alpha-SnO [P4/nmm], vacant O site, total magnetic moment 0 μB for q = +2 and 1 μB for q = +1 by hybrid DFT (HSE06) (remark: one charge is never the lowest (negative U)) -> (2+/+) defect level above the top of the valence band 0.36 eV, (2+/+) defect level below the bottom of the conduction band 0.30 eV
wurtzite AlN, B replacing Al complexed with Li replacing Al, charge 0, spin 1, about C1 symmetry, nucleus: Al with 4 N at 1.87 to 1.91 Å, 4.73 Å from the atom with the most spin by r²SCAN on HSE06 geometries (remark: the isotropic part lacks core polarization) -> ²⁷Al isotropic hyperfine coupling constant -12.1 MHz, ²⁷Al anisotropic hyperfine constant b (A∥ = a + 2b) 0.40 MHz
amorphous In-Ga-Zn-O (In:Ga:Zn = 1:4:1), Zn atom (bonded to 4 O at 1.88 to 2.16 Å), non-defective cell, melt-quench realization 5 by r²SCAN with semicore states (remark: such values missed their lab check; a learned potential made the glass) -> ⁶⁷Zn NMR quadrupolar coupling parameter C_Q 29.8 MHz
2H-MoSe2 (P63/mmc) with P on 2.08% of the Se sites (6.7×10²⁰ cm⁻³), bulk layered crystal, periodic array of neutral dopants, at the undoped r2SCAN+rVV10 lattice, no spin-orbit coupling by HSE06 on r²SCAN+rVV10 geometries (remark: not checked against measurements) -> energy shift of the top of the valence band on doping, with the cores of the host atoms lined up 0.197 eV, fraction of spectral weight preserved at the valence band edge 85 %, atom-projected weight of P at the valence band edge E_V 6.4 %, shift of the conduction band minimum on doping, referenced to the host atomic cores 0.036 eV, spectral weight P_Km(k) of the conduction band edge state 98 %, fraction of the conduction band edge state on phosphorus 0.2 %
a-InGaO (In:Ga = 3:1), O atom (neighbours Ga at 1.88 Å (which has 4 O), Ga at 1.89 Å (4 O), In at 2.23 Å (6 O)), defect-free, melt-quenched sample 5, broadened by 1 eV, energy scale aligned to the experimental peak of ZnO by r²SCAN with a full core hole (remark: not checked against measurements; a learned potential made the glass) -> O K-edge XAS cross section at the maximum of the sole peak 1.34 Mb
Be interstitial in hydrogenated amorphous silicon nitride (a-SiN:H, 20 at.% H), charge state q = +2, electron chemical potential at midgap, average over the cells' most stable sites by DFT (r2SCAN) (remark: not checked against measurements; the glass is a bond-switching model) -> solution energy relative to bulk Be 0.83 eV, solution energy relative to an isolated Be atom -2.97 eV
clean m-ZrO₂(-111), As atom (bonded to 3 H, and to Zr of the surface) of intact adsorbed AsH3, coverage = 0.75/nm2 by r²SCAN+rVV10 -> smallest bond length d(As–H) 1.50 Å, largest bonded As–H distance 1.51 Å, adsorbate–surface As–Zr bond length 3.02 Å, height z (z = 0 at the top heavy atom of the adsorbate-free surface) 1.8 Å
gaseous NbOCl, name: chlorooxoniobium by G0W0@ωB97X-D3(BJ)//ωB97X-D3(BJ) (remark: not checked against measurements) -> binding energy of occupied level 1 counted down from the HOMO, degenerate levels counted once 8.0 eV, binding energy of occupied level 2 counted down from the HOMO, degenerate levels counted once 8.2 eV, binding energy of occupied level 3 counted down from the HOMO, degenerate levels counted once 11.3 eV, binding energy of occupied level 4 counted down from the HOMO, degenerate levels counted once 11.5 eV, binding energy of occupied level 5 counted down from the HOMO, degenerate levels counted once 11.8 eV, binding energy of occupied level 6 counted down from the HOMO, degenerate levels counted once 12.1 eV
B interstitial in a-Ni₅₅W₄₅, atom relaxed after insertion at the largest voids, unweighted mean over sites by DFT (r2SCAN) (remark: a learned potential made the glass) -> net atomic charge of B from Bader analysis, saddle point of the easiest hop -0.53 e, Bader volume of B at the transition state of the easiest hop 8.4 Å3, magnetic moment on B at the transition state for the lowest-energy-barrier hop 0 μB, closest-atom distance from B at the transition state of the lowest-barrier diffusion hop 1.89 Å
monolayer graphene in vacuum, one impact of a neutral 25 eV Xe atom, normal incidence, aim line 1.10 Å off one topmost C and 1.11 Å off a second topmost C, 0 K, frame of greatest force on the projectile by r²SCAN molecular dynamics (remark: one trajectory, not a mean) -> force on the incident particle 18.8 eV/Å, internuclear distance between the projectile and the closest C atom 2.28 Å, depth of the incident particle beneath the highest host atom (negative when above) -1.44 Å
Si(OH)₃-F + H₃O⁺(aq) (acid hydrolysis, Si–F cleavage), 2 additional explicit water molecules, 1 M etchant, associative mechanism by r²SCAN-D4/SMD//B3LYP-D4 (remark: this method missed its lab check; probably too high, as the hydronium must stay beside the bond) -> Δ‡G at 25 °C (greatest increase from the reactants or any preceding local minimum) 83.0 kJ mol⁻¹, decadic logarithm of the Eyring–Polanyi rate per bond in s⁻¹ at 25 °C with etchant at 1 mol dm⁻³ -1.7
elementary step NH₃(ad) → NH₂(ad) + H(ad) on acac-modified Mo(110) (ligand density 2.3 nm⁻²), 1.75 nm² cell, acac: acetylacetonate by r²SCAN+rVV10//rev-vdW-DF2 (remark: the same calculation in rev-vdW-DF2 missed its lab check on clean surfaces' barriers; the layer has a lower arrangement that the search missed; any barrier to entering the layer is left out) -> E_TS relative to the gas-phase reactant -0.45 eV
gaseous Cu(acac)(C2H4), name: (acetylacetonato)(ethylene)copper by G0W0@ωB97X-D3(BJ)//ωB97X-D3(BJ) (remark: not checked against measurements) -> binding energy of occupied level 7 counted down from the HOMO, degenerate levels counted once 10.5 eV, binding energy of occupied level 8 counted down from the HOMO, degenerate levels counted once 11.9 eV, binding energy of occupied level 9 counted down from the HOMO, degenerate levels counted once 12.1 eV, binding energy of occupied level 10 counted down from the HOMO, degenerate levels counted once 12.8 eV, binding energy of occupied level 11 counted down from the HOMO, degenerate levels counted once 13.5 eV, binding energy of occupied level 12 counted down from the HOMO, degenerate levels counted once 14.1 eV
AlAs (F-43m) at a substitutional Si doping level of 6.8×10²⁰ cm⁻³ (Al-site dopant fraction x = 3.12%), periodically repeated neutral dopants, lattice constants fixed at the undoped r2SCAN values, no SOC by HSE06 on r²SCAN geometries (remark: this method missed its lab check) -> computed doping-induced change in the separation of the host-like conduction and valence band edges -0.033 eV
fluorinated wurtzite ZnO(10-10), with 11.9 F per nm², C atom (in C5H7O2; bonded to O and 2 C; one of 2 alike) of reacted acetylacetone (enol) (split into C5H7O2 (on Zn) and H (on O)), coverage 0.75 per nm² by r²SCAN ΔSCF on r²SCAN+rVV10 geometries (remark: not checked against measurements; the surface is metastable, as it has a lower form; other products may be lower) -> C 1s XPS chemical shift vs. C bonded to O and 2 C in gaseous acetylacetone, C–O 1.25 Å, C–C 1.43–1.50 Å 0.23 eV, initial-state part of the C 1s shift (relative to C bonded to O and 2 C in gaseous Hacac, C-O 1.25 Å, C-C 1.43 to 1.50 Å) 1.69 eV, final-state (screening) part of the C 1s shift (relative to C bonded to O and 2 C in gaseous Hacac, C-O 1.25 Å, C-C 1.43 to 1.50 Å) -1.46 eV
baddeleyite-type HfO₂, In replacing Hf complexed with N replacing O, charge -1, spin 1/2, on the O site with 3 Hf at a mean 2.08 Å, about C1 symmetry, nucleus: Hf with 6 O at 2.04 to 2.23 Å and 1 N at 2.10 Å, 2.1 Å from the atom with the most spin by PBEsol on HSE06 geometries (remark: this charge is never the stable one) -> integrated spin magnetization in the atom's Voronoi volume 0.002 electrons
sublimation Ho(O2CtBu)3(s) → Ho(O2CtBu)3(g), chain structure, space group P63/m, an ordered model of a disordered crystal by rev-vdW-DF2 (remark: this method missed its lab check on differences between like compounds; probably too high, as the crystal has no thermal expansion or disorder; the volume may be wrong, to judge by measurements; a very soft mode may overstate the entropy and pressure) -> solid-to-vapor entropy change at 1 bar and 298 K 310 J/(mol K)
α-cristobalite SiO₂(101) with a single-silanol density of 4.9 nm⁻², band of the torsion of OH bonded to Si (the higher in wavenumber of 2 such; one mode per cell) at the reacting site after the step Hf-O-H* + InMe3 → Hf-O-InMe2* + CH4 (earlier: HfCl4 binds at O-H and loses Cl as HCl, then H2O replaces the grafted group's Cl with OH, releasing HCl (three times)), cell area 1.6 nm² by r²SCAN+rVV10 (remark: such values missed their lab check in r2SCAN+rVV10; the product may have lower forms) -> harmonic frequency ω 921 cm⁻¹
H₂ adsorbed on Rh(211) precovered with 2.2 hfac per nm², 1.78 nm² cell, hfac: hexafluoroacetylacetonate by rev-vdW-DF2 (remark: it may split as it lands; the search may have missed a lower arrangement of the layer) -> minimum adsorbate–surface H–Rh distance 1.70 Å, hydrogen–hydrogen bond length in the adsorbate 0.91 Å
a-InZnO (In:Zn = 1:1), O atom (bonded to 3 In and 1 Zn; 3.96 Å from the defect) at interstitial H (charge +1; as a hydroxyl; nearest metals In at 2.6 Å, In at 2.7 Å, In at 2.7 Å, In at 2.8 Å and In at 2.9 Å) by DFT (r2SCAN) (remark: such values missed their lab check; a learned potential made the glass) -> nuclear quadrupole coupling constant C_Q of ¹⁷O -2.47 MHz, electric field gradient asymmetry parameter 0.86
gaseous dichloro(methyl)aluminium (AlMeCl2), Cl atom (bonded to Al; one of 2 alike), isolated molecule by all-electron r²SCAN ΔSCF on r²SCAN+rVV10 geometries (remark: its lab check passed, but lacked some of these elements) -> Cl 2p3/2 core-electron binding energy shift (ΔCEBE) relative to Cl bound to H in an isolated HCl molecule -1.47 eV
Si [Fd-3m], silver interstitial at the extrinsic Frank partial, Burgers vector 1/3⟨111⟩, line along ⟨110⟩, fault plane (111), core structure: 5/7 ring, with every atom fourfold, one defect per 15.4 Å of line by DFT (r2SCAN) -> nearest-neighbor distance of Ag at the dislocation core, charge state +1 2.43 Å, Löwdin Q(Ag), core site, charge state +1 0.70 e, lowest-energy site to core center distance (q = +1) 2.3 Å, excess Voronoi volume, in the undecorated dislocation core, of the lowest-energy site for defect charge +1 2.5 %
alpha-Al2O3 [R-3c], Au on Al's site, charge -1, spin 1/2, about C1 symmetry, nucleus: O with 3 Al at 1.78 to 1.90 Å and 1 Au at 2.42 Å, 2.42 Å from the atom with the most spin by r²SCAN on HSE06 geometries (remark: in a test radical the isotropic part was over 25% off the all-electron value) -> ¹⁷O isotropic hyperfine coupling constant 7.65 MHz, anisotropic part b of the ¹⁷O hyperfine interaction (A∥ = a_iso + 2b) 0.70 MHz
Si0.5Ge0.5(100)-(2×1), with one Cl on each dimer atom, one impact of a neutral 50 eV Ar atom, incident along the normal, on a line that passes 1.58 Å from Cl 1.9 Å above the top and 1.82 Å from Si 2.5 Å below the top, slab at 0 K by r²SCAN molecular dynamics (remark: the slab is thin for this impact; one trajectory, not a mean) -> Ar projectile depth at deepest penetration (from the topmost host atom, positive downward) 5.55 Å
rhombohedral InGaZnO₄ (R3m) with S substituting for 2.78% of the O (1.4×10²¹ dopants per cm³), layered crystal, Ga and Zn never sharing a layer, neutral dopant supercell, m site bonded to 1 Ga and 3 Zn, cell not relaxed after doping (undoped r2SCAN lattice), no spin-orbit by DFT (r2SCAN) (remark: the same calculation in HSE06 missed its lab check; another form is close in energy, and other methods may prefer it) -> computed doping-induced change in the separation of the host-like conduction and valence band edges -0.176 eV
clean CoSi₂(111) surface with Si–Co–Si trilayer termination, C atom (bonded to 3 H and N; one of 6 alike) of intact adsorbed ZrCp(NMe2)3, coverage = 0.91/nm2 by r²SCAN on r²SCAN+rVV10 geometries (remark: partly dissociated, with a bond stretched by over 18%) -> net Bader charge of the carbon atom in the ground state 0.24 e, highest minus lowest initial-state C 1s core-level shift (CLS) among like atoms 0.32 eV
initially clean monoclinic WO₃(001) with 0.9 O per nm² each replaced by 2 Cl, 1.08 nm² surface cell by r²SCAN+rVV10 -> ΔE_vac vs. the unmodified surface (referenced to the potential deep in the slab) 0.30 eV
amorphous In-Ga-Zn-O (In:Ga:Zn = 3:1:2), O atom (bonded to 1 In, 1 Ga and 2 Zn; 2.67 Å from the defect) at an O vacancy (charge +2; the missing O was bonded to 2 In, 1 Ga and 1 Zn; nearest metals In at 1.9 Å, Ga at 2.0 Å, In at 2.6 Å, In at 2.9 Å and Zn at 3.2 Å) by DFT (r2SCAN) (remark: not checked against measurements; a learned potential made the glass; includes a lasting rearrangement of the glass; without the cell's charged background, about 0.2 eV higher per unit of positive charge; with the core hole its sign may differ) -> O 1s binding energy shift in the initial-state approximation, relative to the O mean in the pristine film 0.34 eV, O 1s BE shift (initial state only, same atom, defective minus pristine) 0.22 eV
C on Ga's site with added H near the interface of Al2O3 on cation-terminated In0.5Ga0.5As(001), 2.9 Å into the In0.5Ga0.5As from interface 1, the upper cation-terminated (001) face of In0.5Ga0.5As against Al2O3 by hybrid DFT (HSE06) (remark: one site in one model; one charge is only metastable; the defect moves or rebonds away from this site; this method missed its lab check) -> Fermi level position above the In₀.₅Ga₀.₅As VBM where the stable charge state changes between +2 and +1 0.71 eV
elementary step SiH₃N(CH₃)₂* → N(CH₃)₂* + SiH₃* on the Si-terminated tetragonal MoSi₂(112) slab bearing 8.1 Cl per nm², surface cell area 1.24 nm² by rev-vdW-DF2 (remark: this method missed its lab check on clean surfaces' barriers; the layer has a lower arrangement that the search missed; the surface itself rearranges; the layer rearranges into a higher form than its reference, and a lower one may exist; may include a further rebuilding of the surface) -> E_TS relative to the gas-phase reactant 2.63 eV
amorphous In-Ga-Zn-O (In:Ga:Zn = 5:1:6), O atom (bonded to 4 Zn; 3.21 Å from the defect) at an O vacancy holding one H (charge +1; as H on metal; the missing O was bonded to 2 In and 2 Zn; nearest metals Zn at 1.7 Å, In at 2.0 Å, In at 2.6 Å, Zn at 2.8 Å and Zn at 3.0 Å) by HSE06 on r²SCAN geometries (remark: such values missed their lab check; a learned potential made the glass) -> nuclear quadrupole coupling constant C_Q of ¹⁷O 2.75 MHz
NbSi₂ [P6₂22], In replacing Si by optB86b-vdW on r²SCAN geometries (remark: not checked against measurements) -> In impurity formation energy, referenced to bulk In and bulk Si 1.77 eV